indium zinc oxide (amorphous, 1 In per 5 Zn), O atom (neighbours Zn at 1.91 Å (which has 4 O), Zn at 1.92 Å (4 O), Zn at 1.92 Å (4 O); 2.51 Å from the defect) with the most spin in its sphere at interstitial H (charge 0; as H on metal; nearest metals Zn at 1.7 Å, Zn at 1.8 Å, Zn at 2.1 Å, Zn at 3.0 Å and Zn at 3.1 Å) / HSE06 on r2SCAN geometries (remark: a learned potential made the glass; the structure isn't a minimum in HSE06; this form is never the stable one in HSE06) / ¹⁷O isotropic hyperfine coupling constant: -18.7 MHz / ¹⁷O hyperfine principal value (smallest in magnitude): 14.4 MHz / intermediate-magnitude principal value of the ¹⁷O hyperfine tensor: 14.9 MHz / oxygen-17 principal hyperfine parameter A of largest magnitude: -85.3 MHz
a-InGaZnO4, O atom (neighbours Ga at 1.86 Å (which has 4 O), Zn at 2.07 Å (4 O), Ga at 2.18 Å (5 O), In at 2.27 Å (5 O); 2.53 Å from the defect) at an O vacancy (charge +1; the missing O was bonded to 1 In, 1 Ga and 1 Zn; nearest metals Ga at 1.8 Å, In at 2.1 Å, Zn at 2.7 Å, Zn at 3.0 Å and Ga at 3.4 Å) / HSE06 on r2SCAN geometries (remark: not checked against measurements; a learned potential made the glass; this form is never the stable one in HSE06) / ¹⁷O isotropic hyperfine coupling constant: -108 MHz / ¹⁷O hyperfine principal value (smallest in magnitude): -94.0 MHz / intermediate-magnitude principal value of the ¹⁷O hyperfine tensor: -95.0 MHz / oxygen-17 principal hyperfine parameter A of largest magnitude: -136 MHz
indium gallium oxide (amorphous, 1 In per 1 Ga), O atom (neighbours In at 2.17 Å (which has 5 O), In at 2.20 Å (5 O), In at 2.31 Å (7 O), In at 2.33 Å (6 O); 3.06 Å from the defect) at an O vacancy (charge +1; the missing O was bonded to 3 In and 1 Ga; nearest metals In at 2.1 Å, In at 2.2 Å, In at 2.5 Å, Ga at 3.2 Å and Ga at 3.2 Å) / r²SCAN (remark: not checked against measurements; a learned potential made the glass; this form is never the stable one in HSE06) / ¹⁷O isotropic hyperfine coupling constant: -49.4 MHz / ¹⁷O hyperfine principal value (smallest in magnitude): -42.3 MHz / intermediate-magnitude principal value of the ¹⁷O hyperfine tensor: -43.1 MHz / oxygen-17 principal hyperfine parameter A of largest magnitude: -62.9 MHz
amorphous In-Ga-Zn oxide (In:Ga:Zn = 3:1:1), O atom (neighbours In at 2.06 Å (which has 5 O), In at 2.11 Å (4 O), In at 2.13 Å (5 O); 3.67 Å from the defect) at an O vacancy (charge +1; the missing O was bonded to 3 In; nearest metals In at 1.9 Å, In at 2.1 Å, In at 2.7 Å, Zn at 3.2 Å and In at 3.6 Å) / LAK on r2SCAN geometries (remark: not checked against measurements; a learned potential made the glass; this form is never the stable one in HSE06) / ¹⁷O isotropic hyperfine coupling constant: -23.6 MHz / ¹⁷O hyperfine principal value (smallest in magnitude): -14.8 MHz / intermediate-magnitude principal value of the ¹⁷O hyperfine tensor: -14.8 MHz / oxygen-17 principal hyperfine parameter A of largest magnitude: -41.1 MHz
indium zinc oxide (amorphous, 1 In per 1 Zn), O atom (neighbours Zn at 1.93 Å (which has 4 O), In at 2.06 Å (3 O), In at 2.17 Å (5 O); 3.54 Å from the defect) at an O vacancy (charge +1; the missing O was bonded to 3 In; nearest metals In at 1.9 Å, In at 2.1 Å, In at 2.7 Å, Zn at 3.0 Å and Zn at 3.3 Å) / r²SCAN (remark: not checked against measurements; a learned potential made the glass; this form is never the stable one in HSE06) / ¹⁷O isotropic hyperfine coupling constant: -22.8 MHz / ¹⁷O hyperfine principal value (smallest in magnitude): -9.2 MHz / intermediate-magnitude principal value of the ¹⁷O hyperfine tensor: -9.5 MHz / oxygen-17 principal hyperfine parameter A of largest magnitude: -49.7 MHz
amorphous In-Ga-Zn-O (In:Ga:Zn = 1:3:6), O atom (neighbours Ga at 1.89 Å (which has 4 O), Ga at 1.90 Å (3 O), Zn at 2.22 Å (4 O), Zn at 2.32 Å (5 O); 2.78 Å from the defect) at an O vacancy (charge +1; the missing O was bonded to 2 Ga and 1 Zn; nearest metals Ga at 1.8 Å, Zn at 2.2 Å, Ga at 2.3 Å, Zn at 3.1 Å and Ga at 3.1 Å) / r²SCAN (remark: not checked against measurements; a learned potential made the glass; it may ionize in a larger cell; this form is never the stable one in HSE06) / ¹⁷O isotropic hyperfine coupling constant: -82.0 MHz / ¹⁷O hyperfine principal value (smallest in magnitude): -69.0 MHz / intermediate-magnitude principal value of the ¹⁷O hyperfine tensor: -70.0 MHz / oxygen-17 principal hyperfine parameter A of largest magnitude: -108 MHz
amorphous In-Ga-Zn-O (In:Ga:Zn = 1:1:2), O atom (neighbours Ga at 1.85 Å (which has 4 O), Zn at 1.89 Å (4 O), In at 2.10 Å (4 O); 3.13 Å from the defect) at an O vacancy (charge +1; the missing O was bonded to 1 In, 1 Ga and 1 Zn; nearest metals Ga at 1.6 Å, In at 2.0 Å, Zn at 2.4 Å, Zn at 3.2 Å and Zn at 3.3 Å) / LAK on r2SCAN geometries (remark: not checked against measurements; a learned potential made the glass; this form is never the stable one in HSE06) / ¹⁷O isotropic hyperfine coupling constant: -43.3 MHz / ¹⁷O hyperfine principal value (smallest in magnitude): -34.1 MHz / intermediate-magnitude principal value of the ¹⁷O hyperfine tensor: -34.3 MHz / oxygen-17 principal hyperfine parameter A of largest magnitude: -61.6 MHz
amorphous In-Zn oxide (In:Zn = 2:1), O atom (neighbours Zn at 1.93 Å (which has 4 O), Zn at 2.00 Å (4 O), Zn at 2.02 Å (4 O), In at 2.33 Å (6 O); 3.11 Å from the defect) at an O vacancy (charge +1; the missing O was bonded to 2 In and 2 Zn; nearest metals In at 1.8 Å, Zn at 2.3 Å, Zn at 2.6 Å, In at 2.6 Å and Zn at 3.3 Å) / HSE06 on r2SCAN geometries (remark: not checked against measurements; a learned potential made the glass; it may ionize in a larger cell; this form is never the stable one in HSE06) / ¹⁷O isotropic hyperfine coupling constant: -52.3 MHz / ¹⁷O hyperfine principal value (smallest in magnitude): -35.7 MHz / intermediate-magnitude principal value of the ¹⁷O hyperfine tensor: -35.9 MHz / oxygen-17 principal hyperfine parameter A of largest magnitude: -85.4 MHz
gallium zinc oxide (amorphous, 1 Ga per 1 Zn), O atom (neighbours Ga at 1.87 Å (which has 4 O), Ga at 1.96 Å (3 O), Zn at 2.05 Å (4 O), Zn at 2.08 Å (4 O); 2.88 Å from the defect) at an O vacancy (charge +1; the missing O was bonded to 1 Ga and 2 Zn; nearest metals Ga at 1.7 Å, Zn at 2.0 Å, Zn at 2.1 Å, Zn at 2.9 Å and Zn at 3.8 Å) / LAK on r2SCAN geometries (remark: not checked against measurements; a learned potential made the glass; this form is never the stable one in HSE06) / ¹⁷O isotropic hyperfine coupling constant: -37.1 MHz / ¹⁷O hyperfine principal value (smallest in magnitude): -29.3 MHz / intermediate-magnitude principal value of the ¹⁷O hyperfine tensor: -29.3 MHz / oxygen-17 principal hyperfine parameter A of largest magnitude: -52.6 MHz
amorphous In-Ga-Zn-O (In:Ga:Zn = 1:3:2), O atom (neighbours Ga at 1.92 Å (which has 4 O), Ga at 1.92 Å (3 O), Zn at 2.00 Å (4 O), Zn at 2.03 Å (5 O); 2.89 Å from the defect) at an O vacancy (charge +1; the missing O was bonded to 1 In, 1 Ga and 1 Zn; nearest metals Zn at 1.7 Å, Ga at 1.9 Å, In at 2.6 Å, Ga at 3.0 Å and Ga at 3.0 Å) / r²SCAN (remark: not checked against measurements; a learned potential made the glass; this form is never the stable one in HSE06) / ¹⁷O isotropic hyperfine coupling constant: -47.6 MHz / ¹⁷O hyperfine principal value (smallest in magnitude): -37.4 MHz / intermediate-magnitude principal value of the ¹⁷O hyperfine tensor: -37.5 MHz / oxygen-17 principal hyperfine parameter A of largest magnitude: -67.8 MHz
amorphous In-Ga-Zn-O (In:Ga:Zn = 1:2:1), O atom (neighbours Ga at 1.91 Å (which has 3 O), In at 2.16 Å (6 O), In at 2.26 Å (5 O); 2.95 Å from the defect) at an O vacancy (charge +1; the missing O was bonded to 1 In, 2 Ga and 1 Zn; nearest metals Ga at 1.8 Å, In at 1.9 Å, Ga at 2.5 Å, Zn at 2.6 Å and Ga at 3.8 Å) / LAK on r2SCAN geometries (remark: not checked against measurements; a learned potential made the glass; this form is never the stable one in HSE06) / ¹⁷O isotropic hyperfine coupling constant: -56.4 MHz / ¹⁷O hyperfine principal value (smallest in magnitude): -42.9 MHz / intermediate-magnitude principal value of the ¹⁷O hyperfine tensor: -43.3 MHz / oxygen-17 principal hyperfine parameter A of largest magnitude: -83.0 MHz
gallium zinc oxide (amorphous, 5 Ga per 1 Zn), O atom (neighbours Ga at 1.93 Å (which has 4 O), Ga at 1.94 Å (4 O), Ga at 2.13 Å (4 O), Ga at 2.16 Å (4 O); 1.75 Å from the defect) at an O vacancy (charge +1; the missing O was bonded to 2 Ga and 2 Zn; nearest metals Ga at 2.0 Å, Ga at 2.1 Å, Zn at 2.5 Å, Zn at 2.7 Å and Ga at 3.1 Å) / HSE06 on r2SCAN geometries (remark: not checked against measurements; a learned potential made the glass; this form is never the stable one in HSE06) / ¹⁷O isotropic hyperfine coupling constant: -249 MHz / ¹⁷O hyperfine principal value (smallest in magnitude): -239 MHz / intermediate-magnitude principal value of the ¹⁷O hyperfine tensor: -239 MHz / oxygen-17 principal hyperfine parameter A of largest magnitude: -268 MHz
indium zinc oxide (amorphous, 1 In per 2 Zn), O atom (neighbours Zn at 1.97 Å (which has 4 O), Zn at 2.01 Å (3 O), In at 2.21 Å (5 O), In at 2.27 Å (6 O); 3.26 Å from the defect) at an O vacancy (charge +1; the missing O was bonded to 3 Zn; nearest metals Zn at 1.7 Å, Zn at 1.8 Å, Zn at 2.1 Å, Zn at 2.9 Å and Zn at 3.2 Å) / r²SCAN (remark: not checked against measurements; a learned potential made the glass; it may ionize in a larger cell; this form is never the stable one in HSE06) / ¹⁷O isotropic hyperfine coupling constant: -52.9 MHz / ¹⁷O hyperfine principal value (smallest in magnitude): -44.6 MHz / intermediate-magnitude principal value of the ¹⁷O hyperfine tensor: -44.8 MHz / oxygen-17 principal hyperfine parameter A of largest magnitude: -69.3 MHz
amorphous In-Ga-Zn-O (In:Ga:Zn = 3:1:2), O atom (neighbours Ga at 1.91 Å (which has 4 O), Zn at 2.05 Å (4 O), Zn at 2.09 Å (4 O), In at 2.22 Å (4 O); 3.13 Å from the defect) at an O vacancy (charge +1; the missing O was bonded to 2 In and 1 Ga; nearest metals Ga at 1.7 Å, In at 2.1 Å, In at 2.4 Å, Ga at 3.4 Å and Zn at 3.5 Å) / r²SCAN (remark: not checked against measurements; a learned potential made the glass; this form is never the stable one in HSE06) / ¹⁷O isotropic hyperfine coupling constant: -48.9 MHz / ¹⁷O hyperfine principal value (smallest in magnitude): -40.6 MHz / intermediate-magnitude principal value of the ¹⁷O hyperfine tensor: -40.8 MHz / oxygen-17 principal hyperfine parameter A of largest magnitude: -65.2 MHz
amorphous In-Ga-Zn-O (In:Ga:Zn = 4:2:3), O atom (neighbours In at 2.19 Å (which has 4 O), In at 2.21 Å (5 O), In at 2.26 Å (6 O), In at 2.35 Å (4 O); 2.92 Å from the defect) at an O vacancy (charge +1; the missing O was bonded to 1 In, 1 Ga and 1 Zn; nearest metals In at 1.5 Å, Zn at 2.1 Å, Zn at 2.8 Å, Ga at 3.2 Å and Ga at 3.4 Å) / HSE06 on r2SCAN geometries (remark: not checked against measurements; a learned potential made the glass; this form is never the stable one in HSE06) / ¹⁷O isotropic hyperfine coupling constant: -78.2 MHz / ¹⁷O hyperfine principal value (smallest in magnitude): -67.5 MHz / intermediate-magnitude principal value of the ¹⁷O hyperfine tensor: -67.6 MHz / oxygen-17 principal hyperfine parameter A of largest magnitude: -99.4 MHz
amorphous In-Ga-Zn-O (In:Ga:Zn = 2:3:1), O atom (neighbours Ga at 1.87 Å (which has 4 O), Zn at 1.93 Å (4 O), Zn at 1.95 Å (4 O), In at 2.41 Å (5 O); 2.82 Å from the defect) at an O vacancy (charge +1; the missing O was bonded to 2 In, 1 Ga and 1 Zn; nearest metals In at 1.9 Å, Zn at 2.2 Å, In at 2.4 Å, Ga at 2.6 Å and Ga at 3.7 Å) / r²SCAN (remark: not checked against measurements; a learned potential made the glass; it may ionize in a larger cell; this form is never the stable one in HSE06) / ¹⁷O isotropic hyperfine coupling constant: -115 MHz / ¹⁷O hyperfine principal value (smallest in magnitude): -105 MHz / intermediate-magnitude principal value of the ¹⁷O hyperfine tensor: -105 MHz / oxygen-17 principal hyperfine parameter A of largest magnitude: -135 MHz